{"formula": "low-density amorphous structure of InGaZnO4 at 5.24 grams per cubic centimetre", "case": "Zn atom (bonded to 4 O at 1.87 to 2.23 Å), defect-free, melt-quenched sample 7", "xc": "r2SCAN with semicore states", "remark": "such values missed their lab check; a learned potential made the glass", "⁶⁷Zn quadrupole coupling constant (C_Q) [MHz]": -32.5}